Calculated properties

* H-phase Ti2AlN (0001)/cubic Si (111): r2SCAN+rVV10 with HSE06 band edges (remark: this method failed a lab check: a barrier's change between two metals on one substrate) electron barrier height 0.256 eV, hole barrier height 0.859 eV
* Pm-3m TiIr3(110) on F-43m GaP(110): r2SCAN+rVV10 with HSE06 band edges (remark: this method failed a lab check: a barrier's change between two metals on one substrate) electron barrier height 1.24 eV, hole barrier height 0.975 eV
* I41md NbAs(001) on Pnma MoO3(100): r2SCAN+rVV10 with HSE06 band edges (remark: this method failed a lab check: a barrier's change between two metals on one substrate) electron barrier height 0.161 eV, hole barrier height 3.04 eV
* monolayer MoSSe (S side down)/IrO2 (110) interface: r2SCAN+rVV10 with HSE06 band edges (remark: this method failed a lab check: a barrier's change between two contacts, against spectra) electron barrier height 1.17 eV, hole barrier height 0.780 eV